First-principles data

the reaction Al(CH3CH(CH2)CH3)(Cp)* → Al(Cp)* + CH3CH(CH2)CH3* on Al-terminated Al3Ta(110) was studied in rev-vdW-DF2 (remark: this method missed its lab check; an earlier saddle may be higher), where its activation energy from the adsorbed reactant equals 0.46 eV.
Ti-doped m-ZrO$_2$ (P21/c), 6.25 cat% Ti (+2% biaxial strain relative to the polar phase's (111) plane, lowest-energy orientation for this phase, one Zr$_{30}$Ti$_2$O$_{64}$ SQS cell) was studied in DFT (PBEsol) (remark: not checked against measurements), where its orientationally averaged static dielectric constant, clamped cell equals 23.7, its zero-frequency out-of-plane permittivity, strain-clamped, with long axis roughly 55° and twofold axis roughly 55° from the film normal and the normal in the obtuse monoclinic angle equals 24.5, its mean high-frequency relative permittivity equals 5.62, its lowest eigenvalue of the clamped static dielectric tensor equals 18.9, its middle principal static relative permittivity at fixed strain equals 25.6 and its largest principal static dielectric constant at fixed strain equals 26.6.